First-principles data

formula	space group	theory	result
Fe3Ni2Ir4	C2/m, no. 12	r2SCAN meta-GGA	unscreened plasma frequency 3.43 eV; RMS Fermi velocity 2.64 ×10⁵ m/s; bulk resistivity × electron mean free path 12.2 ×10⁻¹⁶ Ω m²; plasma frequency along the direction where it is lowest 2.01 eV; maximum plasma energy ħω_p 5.02 eV; resistivity × MFP along the best axis 6.09 ×10⁻¹⁶ Ω m²
Cu4Zn5Al	C2/m, no. 12	r2SCAN meta-GGA	unscreened plasma frequency 7.02 eV; RMS Fermi velocity 10.1 ×10⁵ m/s; bulk resistivity × electron mean free path 10.6 ×10⁻¹⁶ Ω m²; plasma frequency along the direction where it is lowest 5.87 eV; maximum plasma energy ħω_p 7.81 eV; resistivity × MFP along the best axis 9.07 ×10⁻¹⁶ Ω m²
Ba2CaPdO6	Fm-3m, no. 225	r2SCAN meta-GGA	unscreened plasma frequency 1.34 eV; RMS Fermi velocity 1.15 ×10⁵ m/s; bulk resistivity × electron mean free path 34.0 ×10⁻¹⁶ Ω m²; transport spin polarization -100 %
La8RuIrPt2	P2/m, no. 10	r2SCAN meta-GGA	unscreened plasma frequency 2.50 eV; RMS Fermi velocity 3.19 ×10⁵ m/s; bulk resistivity × electron mean free path 26.7 ×10⁻¹⁶ Ω m²; plasma frequency along the direction where it is lowest 2.09 eV; maximum plasma energy ħω_p 3.08 eV; resistivity × MFP along the best axis 17.8 ×10⁻¹⁶ Ω m²
Mg3Ir2Ga	Fd-3m, no. 227	r2SCAN meta-GGA	unscreened plasma frequency 2.89 eV; RMS Fermi velocity 4.11 ×10⁵ m/s; bulk resistivity × electron mean free path 26.1 ×10⁻¹⁶ Ω m²
WNi2Rh2	C2/m, no. 12	r2SCAN meta-GGA	unscreened plasma frequency 4.01 eV; RMS Fermi velocity 2.56 ×10⁵ m/s; bulk resistivity × electron mean free path 9.35 ×10⁻¹⁶ Ω m²; plasma frequency along the direction where it is lowest 3.82 eV; maximum plasma energy ħω_p 4.22 eV; resistivity × MFP along the best axis 8.70 ×10⁻¹⁶ Ω m²
Ba5PdAu2N	Cmc2_1, no. 36	r2SCAN meta-GGA	unscreened plasma frequency 1.77 eV; RMS Fermi velocity 2.62 ×10⁵ m/s; bulk resistivity × electron mean free path 44.5 ×10⁻¹⁶ Ω m²; plasma frequency along the direction where it is lowest 1.08 eV; maximum plasma energy ħω_p 2.08 eV; resistivity × MFP along the best axis 32.6 ×10⁻¹⁶ Ω m²
Y5Pt2Ag	I4/mcm, no. 140	r2SCAN meta-GGA	unscreened plasma frequency 2.22 eV; RMS Fermi velocity 2.36 ×10⁵ m/s; bulk resistivity × electron mean free path 25.8 ×10⁻¹⁶ Ω m²; plasma frequency along the direction where it is lowest 2.17 eV; maximum plasma energy ħω_p 2.32 eV; resistivity × MFP along the best axis 24.0 ×10⁻¹⁶ Ω m²